Computed values

* Ru5Rh (space group C2/m), (001) surface, 8.5 Å film: r2SCAN+rVV10 density of states within about 0.2 eV of the Fermi level 1.173 states/eV per atom
* Pd7In (space group I4/mmm, no. 139), (100)-oriented surface, t_film = 9.8 Å: r2SCAN meta-GGA density of states within about 0.2 eV of the Fermi level 1.197 states/eV per atom
* Au2Ga5, film, in (001) orientation,, approximately 10 Å thick, indexed in the unit cell of the ordered structure: DFT (PBEsol) density of states within about 0.2 eV of the Fermi level 0.331 states/eV per atom
* Ta8Co (space group I4/mmm, no. 139), (110)-oriented surface, t_film = 6.8 Å: HSE06 hybrid DFT density of states within about 0.2 eV of the Fermi level 0.783 states/eV per atom
* VGa3 (space group I4/mmm): r2SCAN+SOC density of states within about 0.2 eV of the Fermi level 0.193 states/eV per atom
* MgY2Se3 (space group I4/mmm), (001) surface, 8.6 Å film: HSE06 hybrid DFT density of states within about 0.2 eV of the Fermi level 0.489 states/eV per atom
* NiCuAl (space group Cmcm, no. 63): HSE12s density of states within about 0.2 eV of the Fermi level 0.208 states/eV per atom
* La6NO5 (space group C2/m, no. 12), (010)-oriented surface, t_film = 10.9 Å: BEEF-vdW density of states within about 0.2 eV of the Fermi level 0.724 states/eV per atom
* Ti3Pt2PdZn2Al (space group Amm2), (010) surface, 6.4 Å film: DFT (PBEsol) density of states within about 0.2 eV of the Fermi level 1.106 states/eV per atom
* TiCo3 (space group R-3m), (0001) surface, 6.1 Å film: DFT (PBEsol) density of states within about 0.2 eV of the Fermi level 1.131 states/eV per atom, spin polarisation near the Fermi level -53.74 %, largest spin moment on one atom 1.278 μB
* Sc6Sb5Se (space group C2/m, no. 12), (010)-oriented surface, t_film = 18.3 Å: r2SCAN meta-GGA density of states within about 0.2 eV of the Fermi level 0.351 states/eV per atom
* CaLa4Zn5 (space group P4/mmm, no. 123): DFT (PBEsol) density of states within about 0.2 eV of the Fermi level 0.877 states/eV per atom
* D03 Ta3W: MGGAC density of states within about 0.2 eV of the Fermi level 0.992 states/eV per atom, mean Fermi velocity 6.304 10⁵ m/s
* Ta3V3Rh2 (space group R32, no. 155), (10-10)-oriented surface, t_film = 6.0 Å: r2SCAN meta-GGA density of states within about 0.2 eV of the Fermi level 1.175 states/eV per atom
* Zr8Sn, film, in (110) orientation,, ~14 Å slab cut parallel to {100} of the cubic parent structure, with Hf occupying the outermost Zr sites: r2SCAN meta-GGA density of states within about 0.2 eV of the Fermi level 1.549 states/eV per atom
* FeAuZn (space group P4/nmm, no. 129), (001)-oriented surface, t_film = 9.5 Å: WC density of states within about 0.2 eV of the Fermi level 0.621 states/eV per atom, spin polarisation near the Fermi level -43.54 %, largest spin moment on one atom 2.337 μB
* LaScTiIr2 (space group I-4m2, no. 119), (100)-oriented surface, t_film = 4.3 Å: r2SCAN meta-GGA density of states within about 0.2 eV of the Fermi level 0.875 states/eV per atom
* YZnGa3 (space group I4mm, no. 107), (100)-oriented surface, t_film = 12.5 Å: N12 density of states within about 0.2 eV of the Fermi level 0.282 states/eV per atom
* Ca3YZr2N6, (010) film, about 10 Å thick ({11-20} on the underlying hexagonal axes): GAM density of states within about 0.2 eV of the Fermi level 0.642 states/eV per atom
* Sc3Cu4Si2 (space group P-62m, no. 189), (10-10)-oriented surface, t_film = 11.0 Å: HSE06 hybrid DFT density of states within about 0.2 eV of the Fermi level 0.415 states/eV per atom
* Sc3CoIn2 (space group P4/mmm, no. 123), (110)-oriented surface, t_film = 9.0 Å: DFT (PBEsol) density of states within about 0.2 eV of the Fermi level 0.865 states/eV per atom, largest spin moment on one atom 0.000 μB
* Nb4Mo3Ru2 (space group P-3m1): r2SCAN meta-GGA density of states within about 0.2 eV of the Fermi level 0.627 states/eV per atom
* 1T-TaS2: rVV10 density of states within about 0.2 eV of the Fermi level 0.525 states/eV per atom, mean Fermi velocity 5.076 10⁵ m/s
* Hf2Pd2Au, film, in (001) orientation,, approximately 10 Å thick, indexed in the unit cell of the ordered structure: r2SCAN meta-GGA density of states within about 0.2 eV of the Fermi level 0.624 states/eV per atom